Calculated properties

| crystal | case | method | remark | result |
|---|---|---|---|---|
| rutile TiO2, clean (110) surface | ordered monolayer of the phosphonic acid C2H7O3P (R-PO(OH)2 → RPO3H* + H*, R = ethyl, H* on a surface anion) | optB88-vdW on rev-vdW-DF2 geometries | not checked against measurements; sensitive to the slab's thickness; a small difference, which magnifies errors; at one density or more, not every molecule is bonded to the surface; at one density or more, a proton has passed between the heads, so the equation gives their average form; at one density or more, protons moved, so the layer isn't quite the equation's product | reaction energy per added molecule (on going from 3.49 to 5.23 per nm², negative if favourable) -1.2 eV |
| adsorbate-free α-Al2O3(1-102) | ordered monolayer of the thiol C10H5F17S (R-SH → RS* + H*, R = 1H,1H,2H,2H-perfluorodecyl, H* on a surface anion) | optB88-vdW on rev-vdW-DF2 geometries | not checked against measurements; a small difference, which magnifies errors | reaction energy per added molecule (on going from 2.05 to 2.74 per nm², negative if favourable) -2.6 eV; reaction energy per added molecule (on going from 2.74 to 3.08 per nm², negative if favourable) -0.9 eV |
| rutile SnO2, clean (110) surface | ordered monolayer of the carboxylic acid C7H6O2 (R-COOH → RCOO* + H*, R = phenyl, H* on a surface anion) | BEEF-vdW on rev-vdW-DF2 geometries | not checked against measurements; sensitive to the slab's thickness; a small difference, which magnifies errors | reaction energy per added molecule (on going from 2.33 to 3.11 per nm², negative if favourable) -1.6 eV; reaction energy per added molecule (on going from 3.11 to 4.66 per nm², negative if favourable) -0.8 eV |
| clean Ni(111) | ordered monolayer of the carboxylic acid C7H5F9O2 (R-COOH → RCOO* + ½ H2, R = 1H,1H,2H,2H-perfluorohexyl) | rev-vdW-DF2 | not checked against measurements; a small difference, which magnifies errors | reaction energy per added molecule (on going from 2.40 to 2.75 per nm², negative if favourable) -0.7 eV; reaction energy per added molecule (on going from 2.75 to 3.21 per nm², negative if favourable) -1.5 eV |
| clean NiAl(110) | ordered monolayer of the thiol C12H26S (R-SH → RS* + ½ H2, R = dodecyl) | optB88-vdW on rev-vdW-DF2 geometries | not checked against measurements; a small difference, which magnifies errors | reaction energy per added molecule (on going from 3.46 to 4.33 per nm², negative if favourable) -2.3 eV |
| clean Pt(111) | ordered monolayer of the alkyne C8H6 (R-C≡CH → RCC* + ½ H2, R = phenyl) | rev-vdW-DF2 | not checked against measurements; a small difference, which magnifies errors | reaction energy per added molecule (on going from 3.75 to 4.28 per nm², negative if favourable) -1.0 eV |
| clean AlN(10-10) | ordered monolayer of the phosphonic acid C11H26NO3P (R-PO(OH)2 → RPO3H* + H*, R = 11-aminoundecyl, H* on a surface anion) | optB88-vdW on rev-vdW-DF2 geometries | not checked against measurements; a small difference, which magnifies errors; at one density or more, protons moved, so the layer isn't quite the equation's product; at one density or more, the molecules pull a cation off the surface, and may etch it | reaction energy per added molecule (on going from 3.24 to 4.32 per nm², negative if favourable) -4.7 eV |
| bare tetragonal SrTiO3(001), SrO-ended | ordered monolayer of the sulfonic acid C18H38O3S (R-SO3H → RSO3* + H*, R = octadecyl, H* on a surface anion) | BEEF-vdW on rev-vdW-DF2 geometries | not checked against measurements; a small difference, which magnifies errors | reaction energy per added molecule (on going from 2.20 to 3.30 per nm², negative if favourable) -3.5 eV; reaction energy per added molecule (on going from 3.30 to 4.95 per nm², negative if favourable) -2.2 eV |
| bare RuO2(110) | ordered monolayer of the alcohol C8H18O (R-OH → RO* + H*, R = octyl, H* on a surface anion) | r2SCAN+rVV10 on rev-vdW-DF2 geometries | not checked against measurements; r2SCAN+rVV10's magnetism here may be an artefact; a small difference, which magnifies errors; at one density or more, protons moved, so the layer isn't quite the equation's product; at one density or more, without spin, though the layer may be magnetic | reaction energy per added molecule (on going from 3.40 to 5.10 per nm², negative if favourable) -1.6 eV |